DFT results

With r2SCAN, we obtain for RuIr₃Cu₂B₃ [Amm2, no. 38] a C44 of 98.2 GPa, a C55 of 113 GPa and a C66 of 117 GPa.

Calculations on Mg2ZrIn [P4/mmm] with r2SCAN yield a C11 of 116 GPa, a C12 of 66.6 GPa, a C13 of 39.7 GPa, a C33 of 115 GPa, a C44 of 59.3 GPa and a C66 of 68.6 GPa.

With r2SCAN, we obtain for Na₂CdGe₂S₆ [Cc, no. 9] a C46 of 2.6 GPa.

With r2SCAN, we obtain for Sc2RhPtAl4 [Amm2] a C11 of 156 GPa, a C12 of 108 GPa, a C13 of 78.6 GPa, a C22 of 202 GPa, a C23 of 81.6 GPa and a C33 of 190 GPa.

Calculations on La₃O₂F₅ [Pnma, no. 62] with r2SCAN yield a C11 of 94.5 GPa, a C12 of 20.6 GPa, a C13 of 48.1 GPa, a C22 of 116 GPa, a C23 of 42.4 GPa and a C33 of 128 GPa.

Calculations on Cu₅Cr₂O₁₀ [P1̄, no. 2] with r2SCAN+U yield a C11 of 111 GPa, a C12 of 63.9 GPa, a C13 of 56.7 GPa, a C22 of 102 GPa, a C23 of 61.0 GPa and a C33 of 127 GPa.

With r2SCAN, we obtain for Hf₆CoIn₂ [P6̄2m, no. 189] a C11 of 190 GPa, a C12 of 89.1 GPa, a C13 of 77.9 GPa, a C33 of 196 GPa and a C44 of 79.9 GPa.

With r2SCAN+U, we obtain for LaCuFeO4(O2) [P1] a C45 of 3.5 GPa, a C46 of -2.5 GPa and a C56 of 1.1 GPa.